{"compound": "gas-phase reaction Si(NCO)4 → Si(NCO)3 + NCO", "method": "a collision-limit estimate on ωB97M(2)//PBE0-D3(BJ)", "remark": "not checked against measurements", "log10 k∞ (s⁻¹), upper bound, 200 °C": -38.6, "log10 k∞ (s⁻¹), upper bound, 300 °C": -28.5, "log10 k∞ (s⁻¹), upper bound, 400 °C": -21.3}
{"compound": "clean Ru(0001)", "system": "full inhibitor layer of hexafluoroacetylacetone (enol) (bound by Hhfac → C5HO2F6* + ½ H2), 2.5 molecules per nm² in a 1.57 nm² surface cell", "method": "r²SCAN+rVV10", "remark": "this method missed its lab check on layers' densities and losses", "total reaction energy of the layer divided by its number of molecules [eV]": -2.23, "reaction energy of re-inserting the least stable molecule into the layer [eV]": -1.80}
{"compound": "Zr-N bond breaking by aqueous HCl etchant on surface-oxidized Zr nitride (surface cluster model Zr(OH)₃-NH₂)", "system": "pathway with the new ligand coordinating to the metal first, 3 additional explicit waters, preformed etchant complex at 1 mol/L", "method": "ωB97M-V/C-PCM//B3LYP-D4", "remark": "this method missed its lab check; the change with temperature is unreliable; the metal has fewer neighbors than in many solids, so may react far more easily than its film; the metal may hold too few waters; ωB97M-V's barriers on metals are below measured ones", "per-bond log10 TST rate (rate in s⁻¹) for 1 M preassociated etchant at T = 80 °C": 2.5}
{"compound": "clean Cu(111)", "system": "ordered monolayer of the thiol C12H10S (R-SH → RS* + ½ H2, R = biphenyl-4-yl), packing density 3.64 molecules/nm², 1 per supercell", "method": "optB88-vdW on rev-vdW-DF2 geometries", "remark": "this kind of calculation missed its lab check; without the metal adatoms that real thiolates bind; such changes were mostly too negative; noisy by about 0.05 eV", "work-function modification Δϕ due to the coating [eV]": -0.94}